Calculated properties

InGa4Al2P7 in R3m
functional: PBEsol
bulk modulus K: 82 GPa

SSeTe2Zn4 in R3m
functional: MACE-MPA-0 (machine-learned potential)
bulk modulus K: 47 GPa

Ti2Ta2N3 in I4/mmm
functional: PET-OMat-S (machine-learned potential)
bulk modulus K: 277 GPa

NbWO5 in Amm2
functional: PET-MAD-S 1.6 (machine-learned potential)
bulk modulus K: 193 GPa

WVS3Te in P3m1
functional: rVV10
bulk modulus K: 53 GPa

Ba$_{6}$SnGeO$_{2}$ in Fm$\bar{3}$m, cubic
functional: LDA
bulk modulus K: 47 GPa

Mg$_{2}$HgZnTe$_{2}$Se$_{2}$ in Pmm2, orthorhombic
functional: PET-OMat-S (machine-learned potential)
bulk modulus K: 40 GPa

WRuNi$_{2}$ in I4/mmm, tetragonal
functional: HISS
bulk modulus K: 310 GPa